First-principles data

crystal; space group; functional; result; experimental value
La2ScZr4S10; C2/m; r2SCAN; "crystal density 4.66 g/cm³; formation energy ΔEcp relative to the most competing phases 22 meV per atom; atomization energy per atom 5.88 eV per atom; density of states at the Fermi level 0.21 per eV per atom"; -
CsHf4N5; P21/m; r2SCAN+rVV10; "crystal density 8.45 g/cm³; atomization energy per atom 6.90 eV per atom; density of states at the Fermi level 0.17 per eV per atom"; -
Cu2O3; Fdd2; r2SCAN; "crystal density 5.93 g/cm³; formation energy ΔEcp relative to the most competing phases 73 meV per atom; atomization energy per atom 3.81 eV per atom"; -
Cu2 I1 Te1; R3m, no. 160; rev-vdW-DF2; "crystal density 6.01 g/cm³; formation energy ΔEcp relative to the most competing phases 39 meV per atom; density of states at the Fermi level 0.49 per eV per atom"; -
Li29MgZnO(CN2)15(NH2); Cm, no. 8; r2SCAN+rVV10; "crystal density 1.64 g/cm³; formation energy ΔEcp relative to the most competing phases 35 meV per atom; atomization energy per atom 4.80 eV per atom"; -
Pt12 Y3 Zr1; P4/mmm, no. 123; r2SCAN; "crystal density 16.53 g/cm³; formation energy ΔEcp relative to the most competing phases 1 meV per atom; atomization energy per atom 6.45 eV per atom; density of states at the Fermi level 0.59 per eV per atom"; -
La1 S1 Sc1 Se2; Pnma, no. 62; r2SCAN; "crystal density 5.00 g/cm³; atomization energy per atom 5.46 eV per atom"; -
clinopyroxene-type LiVO3; -; r2SCAN+U; "crystal density 3.03 g/cm³; formation energy ΔEcp relative to the most competing phases -2 meV per atom"; density = 3.0005 g/cm³ (monoclinic)